ordered Al₂Ge₀.₅Si₀.₅O₅ (space group No. 38), neutral oxygen-site vacancy (site 2 of 6), 48-atom cell, from the pure elements
functional: PBEsol
formation energy: 6.7 eV

La₂Rh₃Al (space group No. 166), neutral aluminum on the rhodium site, 24-atom cell, from the pure elements
functional: HSE06
remark: doubtful: it includes the strain energy of another functional's geometry
formation energy: 1.6 eV

ordered In₀.₈₇₅Ga₀.₁₂₅P₀.₈₇₅Sb₀.₁₂₅ (space group No. 8), neutral phosphorus interstitial, 32-atom cell, from the pure elements
functional: HSE06
remark: doubtful: it includes the strain energy of another functional's geometry
formation energy: 2.7 eV

ordered InP₀.₆Sb₀.₄ (space group No. 5), neutral antimony on the phosphorus site (site 1 of 2), 30-atom cell, from the pure elements
functional: r2SCAN
formation energy: 0.4 eV

Hf₆PtIn₂ (space group No. 189), neutral platinum on the indium site, 27-atom cell, from the pure elements
functional: r²SCAN+D3(BJ)
formation energy: -1.0 eV

InAl5P6 (space group C222), neutral P-on-Al antisite (site 2 of 3), 24-atom cell, from the pure elements
functional: PBEsol
formation energy: 2.8 eV

ordered Ga₀.₁₂₅Al₀.₈₇₅Sb (space group No. 8), neutral gallium on the antimony site (site 3 of 8), 32-atom cell, from the pure elements
functional: r²SCAN+D3(BJ)
remark: doubtful
formation energy: 2.1 eV

La3Pt4Ge4 (space group Immm), neutral Pt interstitial, 33-atom cell, from the pure elements
functional: optPBE-vdW
remark: doubtful: it includes the strain energy of another functional's geometry
formation energy: 0.1 eV

La2Zn7Ga (space group P-4m2), neutral Zn vacancy (site 5 of 5), 30-atom cell, from the pure elements
functional: HSE06
remark: doubtful: it includes the strain energy of another functional's geometry
formation energy: 1.2 eV

Mg₃BN₃ (magnesium boron nitride) (space group No. 123), neutral magnesium-site vacancy (5-fold site), 56-atom cell, from the pure elements
functional: HSE06
remark: doubtful: it includes the strain energy of another functional's geometry
formation energy: 4.0 eV

La₃IrIn₃Sn₂ (space group No. 157), neutral iridium on the indium site, 27-atom cell, from the pure elements
functional: HSE06
remark: doubtful: it includes the strain energy of another functional's geometry
formation energy: 1.1 eV

TaWMo₆ (space group No. 123), neutral molybdenum-site vacancy (site 1 of 3), 32-atom cell, from the pure elements
functional: r²SCAN+SOC
remark: doubtful: it includes the strain energy of another functional's geometry
formation energy: 4.1 eV

Hf₃TaS₇Se (space group No. 156), neutral hafnium-site vacancy (site 3 of 3), 36-atom cell, from the pure elements
functional: r²SCAN-L
remark: doubtful: it includes the strain energy of another functional's geometry
formation energy: 7.2 eV

ordered PbS₀.₂₅Se₀.₂₅Te₀.₅ (space group No. 6), neutral lead-site vacancy (next to 1 S), 32-atom cell, from the pure elements
functional: r2SCAN
remark: doubtful
formation energy: 1.8 eV

Ga₂AlPAs₂ (space group No. 156), neutral aluminum-site vacancy (next to 1 As and 3 P), 48-atom cell, from the pure elements
functional: PET-OMat-S (machine-learned potential)
formation energy: 4.2 eV

SnSi15 (space group P3m1), neutral Si vacancy (site 9 of 15), 64-atom cell, Si-rich
functional: r2SCAN
remark: doubtful: the cells may differ in a second way, such as a distortion that only some of them made, so their differences needn't come from the stated change
formation energy: 3.4 eV

La₂Ni₂GeAs (space group No. 187), neutral germanium interstitial, 24-atom cell, from the pure elements
functional: LDA
remark: doubtful: it includes the strain energy of another functional's geometry
formation energy: -0.2 eV

SrMg₄Ge₃ (space group No. 123), neutral germanium-site vacancy (8-fold site), 32-atom cell, from the pure elements
functional: rVV10
remark: doubtful: it includes the strain energy of another functional's geometry
formation energy: 1.9 eV

CsVSe₃ (space group No. 20), neutral cesium-site vacancy, 40-atom cell, from the pure elements
functional: vdW-DF3-opt2
remark: doubtful: it includes the strain energy of another functional's geometry
formation energy: 3.5 eV

Fe3PtNi4 (space group I4/mmm), neutral Fe vacancy (next to 4 Fe and 8 Ni), 32-atom cell, from the pure elements
functional: r²SCAN+rVV10
formation energy: 1.7 eV

ScCr₂AlO₆ (space group No. 146), neutral scandium-site vacancy, 40-atom cell, from the pure elements
functional: HSE06
remark: doubtful: it includes the strain energy of another functional's geometry
formation energy: 11.6 eV

NbTi₅Si₆ (space group No. 71), neutral silicon-site vacancy (site 1 of 3), 24-atom cell, from the pure elements
functional: HSE06
remark: doubtful: it includes the strain energy of another functional's geometry
formation energy: 2.1 eV

Hf2Ti2S5Se3 (space group Pm), neutral S vacancy (site 4 of 5), 24-atom cell, from the pure elements
functional: r²SCAN+D3(BJ)
formation energy: 4.1 eV

Pb7S5Se2 (space group P-1), neutral Pb vacancy (site 2 of 4), 28-atom cell, from the pure elements
functional: LDA
remark: doubtful: it includes the strain energy of another functional's geometry
formation energy: 2.8 eV

Ga₂AlNP₂ (space group No. 8), neutral gallium on the aluminum site (next to 1 N), 36-atom cell, from the pure elements
functional: PET-OMAD-S (machine-learned potential)
formation energy: 0.4 eV

Mg₂LaZn₄ (space group No. 139), neutral lanthanum-site vacancy, 28-atom cell, from the pure elements
functional: PET-OMAD-S (machine-learned potential)
formation energy: 2.1 eV

Zr₅Pb₃As (space group No. 193), neutral lead-site vacancy, 36-atom cell, from the pure elements
functional: LDA
remark: doubtful: it includes the strain energy of another functional's geometry
formation energy: 4.0 eV

FeCo₆Ge (space group No. 187), neutral iron on the cobalt site (site 1 of 2), 24-atom cell, from the pure elements
functional: PET-OMat-S (machine-learned potential)
formation energy: 0.0 eV

Bi2Se3 (space group P-1), neutral Bi vacancy (site 2 of 2), 30-atom cell, Bi-rich
functional: r2SCAN
formation energy: 4.0 eV

Fe3ZnAl4 (space group P4/mmm), neutral C interstitial, 32-atom cell, from the pure elements
functional: MACE-MPA-0 (machine-learned potential)
formation energy: 1.3 eV

LaSc₂Ga₂ (space group No. 139), neutral gallium on the lanthanum site, 25-atom cell, from the pure elements
functional: r2SCAN
formation energy: 3.5 eV

FeIr₄ZnGa₂ (space group No. 123), neutral zinc-site vacancy, 32-atom cell, from the pure elements
functional: SevenNet-l3i5 (machine-learned potential)
remark: doubtful: it relaxed to a cell whose proportions differ from the given one's by over 8%
formation energy: 1.1 eV